* PdPt4Sn3Sr2 (space group P-4m2, no. 115): hybrid DFT (HSE06) calculated electronic band gap 0.00 eV
* Cs4RbKSb2 (space group P-6m2): r²SCAN+rVV10 hull distance 17 meV/atom, E_coh 1.87 eV atom⁻¹, calculated density 3.71 g/cc, formation energy E_f calculated with spin–orbit coupling (SOC) -0.565 eV atom⁻¹
* LaTe8Y6 (space group Fm-3m, no. 225): r²SCAN+rVV10 bulk modulus 58 GPa
* Cs2Pa2Se6U (space group C2/m, no. 12): hybrid DFT (HSE06) calculated electronic band gap 0.00 eV
* MgRu2Zr3 (space group P4/mmm, no. 123): DFT (r2SCAN) width of the hyperbolic region 0.00 eV, avg. Im ε_inter for λ from 800 to 2500 nm 39
* Pt2Sn2VY (space group Pmn21, no. 31): DFT (r2SCAN) elastic shear modulus 51.4 GPa, Young's modulus 136 GPa, ν 0.32, calculated density 9.98 g/cc, inverse volume compressibility 125 GPa, universal elastic anisotropy index 0.05
* Ca2FePdO6 (space group C2/m): hybrid DFT (HSE06) highest Fe on-site moment magnitude within atom-centered spheres 3.53 Bohr magnetons
* Ba2PdAuBi2 (space group P-6m2): r²SCAN+rVV10 bulk modulus 49 GPa
* BiPSr3 (space group P21/c, no. 14): r²SCAN shifted to the HSE06 gap + spin-orbit coupling n at 589 nm along the indicatrix axis 7° from the crystallographic c axis 3.05, index of refraction for b-polarized light (589 nm) 3.27, refractive index n for 589 nm light polarised nearly normal to the b–c plane 3.54
* KFe(CO3)2 (space group R-3): r²SCAN+U hull distance 0.0 meV/atom, calculated density 2.92 g/cc
* GdCo2B2 (space group I4/mmm): DFT (r2SCAN) principal EFG component Vzz at the Gd site -20.5 ×10²¹ V/m², asymmetry parameter η of the Gd EFG tensor 0.00, magnitude of e²qQ/h at the Gd site 630 MHz, highest zero-field quadrupole resonance frequency of the Gd nuclei 315 MHz, principal EFG component Vzz at the Co site 1.57 ×10²¹ V/m², asymmetry parameter η of the Co EFG tensor 0.00
* CsCuGd2S4 (space group Cmcm, no. 63): r²SCAN+rVV10 Neel temperature 9.8 K, mean-field transition temperature TMF 15 K, Weiss constant θ -19 K, spin-wave bandwidth 1.2 meV, maximum magnon velocity v_max 0.59 km s⁻¹, minimum spin-wave velocity 0.39 km s⁻¹